Computed values

A neutral Ru vacancy in LaBiRu2O6 (Imm2) (30-atom cell) was studied in HISS, where its total spin magnetic moment of the cell equals 8 μB and its largest local spin magnetic moment μ_spin equals 1.378 μB.
A substitutional Ca impurity at the Hf site in orthorhombic-II HfO2 (1 in 16) was studied in vdW-DF-cx (remark: doubtful: the moment doesn't fit the electron count, so bands are partly filled on this k-mesh), where its total spin magnetic moment of the cell equals 1.839 μB and its largest local spin magnetic moment μ_spin equals 0.330 μB.
Within PBEsol, a substitutional Sc impurity at the Cu site in tetragonal InCuTe2 (I-42d) (1 in 8) (remark: doubtful) is found to have a total spin magnetic moment of the cell of 0.500 μB and a largest local spin magnetic moment μ_spin of 0.170 μB.
A neutral P vacancy (site 5 of 6) in monoclinic ordered In0.625Ga0.375P0.75As0.25 (Pm) (32-atom cell) was studied in MS0 (remark: doubtful), where its total spin magnetic moment of the cell equals 0.333 μB and its largest local spin magnetic moment μ_spin equals 0.045 μB.
A substitutional Cd impurity at the Bi site (6-fold site) in triclinic Bi3SbO7 (P-1) (1 in 12) was studied in LDA, where its total spin magnetic moment of the cell equals 1 μB and its largest local spin magnetic moment μ_spin equals 0.163 μB.
In substituting for C (site 3 of 3) in Ag2CO3 (P-6) (1 in 6) was studied in r2SCAN+D3(BJ), where its total spin magnetic moment of the cell equals 1 μB and its largest local spin magnetic moment μ_spin equals 0.074 μB.
A substitutional Y impurity at the Ta site in rhombohedral TaLaBa2O6 (R-3) (1 in 4) was studied in AM05, where its total spin magnetic moment of the cell equals 1.98 μB and its largest local spin magnetic moment μ_spin equals 0.204 μB.
A substitutional Rh impurity at the Ag site in delafossite InAgO2 (1 in 7) was studied in WC, where its total spin magnetic moment of the cell equals 2.074 μB and its largest local spin magnetic moment μ_spin equals 1.504 μB.
A substitutional Se impurity at the I site (site 2 of 4) in orthorhombic MoI3 (Pmmn) (1 in 24) was studied in rVV10, where its total spin magnetic moment of the cell equals 1 μB.
Within PBEsol, a substitutional Zn impurity at the Nb site in fergusonite NbLaO4 (C2/c) (1 in 4) is found to have a total spin magnetic moment of the cell of 3 μB and a largest local spin magnetic moment μ_spin of 0.620 μB.
A substitutional As impurity at the O site in 3R-CuScO2 (12.5% As) was studied in HSE06, where its total spin magnetic moment of the cell equals 1 μB and its largest local spin magnetic moment μ_spin equals 0.230 μB.
Si substituting for In (site 2 of 3) in In3Al3P5As (P1) (1 in 6) was studied in PBEsol (remark: doubtful), where its total spin magnetic moment of the cell equals 0.164 μB and its largest local spin magnetic moment μ_spin equals 0.023 μB.
Within WC, a substitutional Pt impurity at the Nb site in monoclinic Nb2O5 (C2/m) (1 in 8) is found to have a total spin magnetic moment of the cell of 1 μB and a largest local spin magnetic moment μ_spin of 0.438 μB.
A substitutional Ru impurity at the Co site (site 6 of 8) in trigonal CuNi2Co4 (P3m1) (12.5% Ru) was studied in optB88-vdW (remark: doubtful), where its total spin magnetic moment of the cell equals 12.8 μB.
Within DSH, Mn substituting for Ge in beta-Ge3N4 (P63/m) (1 in 18) is found to have a total spin magnetic moment of the cell of 3 μB and a largest local spin magnetic moment μ_spin of 3.522 μB.
Within r2SCAN, neutral H at an interstitial site in tetragonal Au2BaO2 (I4_1/amd) (30-atom cell) is found to have a total spin magnetic moment of the cell of 1 μB and a largest local spin magnetic moment μ_spin of 0.144 μB.
A substitutional Cr impurity at the Mo site in tetragonal MoHfO4 (I4_1/amd) (1 in 4) was studied in PBEsol, where its total spin magnetic moment of the cell equals 8 μB and its largest local spin magnetic moment μ_spin equals 2.293 μB.
Within BLYP, a neutral Br vacancy in a sheet of ScOBr (24-atom cell) is found to have a total spin magnetic moment of the cell of 1 μB and a largest local spin magnetic moment μ_spin of 0.196 μB.
Ir substituting for Ga (site 1 of 2) in GaSe (P-6m2) (1 in 16) was studied in DD-r2SCANH (remark: doubtful), where its total spin magnetic moment of the cell equals 0.500 μB and its largest local spin magnetic moment μ_spin equals 0.282 μB.
A substitutional Zn impurity at the In site in wolframite-type TaInO4 (25% Zn) was studied in HSE06, where its total spin magnetic moment of the cell equals 1 μB and its largest local spin magnetic moment μ_spin equals 0.289 μB.
Within PBEsol, a substitutional Cu impurity at the Ge site in post-perovskite MgGeO3 (Cmcm) (1 in 6) is found to have a total spin magnetic moment of the cell of 1 μB and a largest local spin magnetic moment μ_spin of 0.437 μB.
Within PBEsol, a neutral Al vacancy (site 3 of 4) in monoclinic Al6PAs5 (Cm) (36-atom cell) (remark: doubtful) is found to have a total spin magnetic moment of the cell of 0.158 μB and a largest local spin magnetic moment μ_spin of 0.019 μB.
Within PBEsol, a neutral C-on-Cd antisite in rhombohedral CoCdC2O6 (R-3) (40-atom cell) is found to have a total spin magnetic moment of the cell of 12 μB and a largest local spin magnetic moment μ_spin of 2.536 μB.
A substitutional Pb impurity at the Zr site in monoclinic ZrS3 (P2_1/m) (1 in 8) was studied in r2SCAN+D3(BJ), where its total spin magnetic moment of the cell equals 2 μB and its largest local spin magnetic moment μ_spin equals 0.235 μB.
Within DSH, a substitutional Ni impurity at the Si site in tetragonal Ba3SiO5 (I4/mcm) (1 in 4) is found to have a total spin magnetic moment of the cell of 4 μB.
A substitutional Ge impurity at the N site in rhombohedral CdCN2 (R-3m) (1 in 16) was studied in LDA (remark: doubtful), where its total spin magnetic moment of the cell equals 0.355 μB and its largest local spin magnetic moment μ_spin equals 0.106 μB.
Within vdW-DF-cx, a neutral Li interstitial in Li2MgRuO4 (P2/m) (32-atom cell) is found to have a total spin magnetic moment of the cell of 6.985 μB and a largest local spin magnetic moment μ_spin of 1.305 μB.
A substitutional Pb impurity at the Sc site in zircon-type VScO4 (I4_1/amd) (25% Pb) was studied in PBEsol+U (remark: doubtful), where its total spin magnetic moment of the cell equals 0.149 μB and its largest local spin magnetic moment μ_spin equals 0.041 μB.
A substitutional Se impurity at the Br site (next to 2 Ca and 1 Mn) in a sheet of MnCa2Br6 (1 in 18) was studied in PBEsol, where its total spin magnetic moment of the cell equals 14 μB and its largest local spin magnetic moment μ_spin equals 4.479 μB.
A substitutional vanadium impurity at the Hg site in tetragonal SnHgCu2Te4 (I-42m) (1 in 4) was studied in r2SCAN (remark: doubtful: the moment doesn't fit the electron count, so bands are partly filled on this k-mesh), where its total spin magnetic moment of the cell equals 2.65 μB and its largest local spin magnetic moment μ_spin equals 2.472 μB.
A neutral Al-on-As antisite in Ga3AlAs2Sb2 (Cmm2) (32-atom cell) was studied in PBEsol (remark: doubtful), where its total spin magnetic moment of the cell equals 0.296 μB and its largest local spin magnetic moment μ_spin equals 0.037 μB.
Within SOGGA, a neutral Ga vacancy (site 4 of 5) in a sheet of Ga5InTeSe5 (36-atom cell) is found to have a total spin magnetic moment of the cell of 1 μB and a largest local spin magnetic moment μ_spin of 0.147 μB.